At the PBEsol level, the band of the torsion of CH3 bonded to N (one mode per cell) at the reacting site after the step Hf(NEtMe)4 → Hf(NEtMe)3* + NEtMe* on clean Si(100)-p(2×2) with buckled dimers (cell area 1.2 nm²) (remark: not checked against measurements; the product may have lower forms; rough, from few k-points) shows an infrared intensity (per cell, summed over both in-plane directions) of 0.7 km/mol.
According to r2SCAN+rVV10, the band of the O-H stretch of OH bonded to Si (one mode per cell) at the reacting site after the step O-H* + SiH3(NiPr2) → O-SiH3* + HNiPr2 on α-cristobalite SiO2(101) with 4.9 single silanols per nm² (1.6 nm² cell) (remark: not checked against measurements; the product may have lower forms) has an infrared intensity (per cell, field normal to the surface) of 31 km/mol.
At the rev-vdW-DF2 level, the band of the antisymmetric Si-N stretch of N bonded to Hf and two Si (3 modes per cell) at the reacting site after the step HfCl4 → HfCl3* + Cl* on bare (0001) surface of β-Si$_3$N$_4$ (cell area 1.5 nm²) (remark: not checked against measurements; the product may have lower forms) shows an infrared intensity (per cell, field normal to the surface) of 48 km/mol.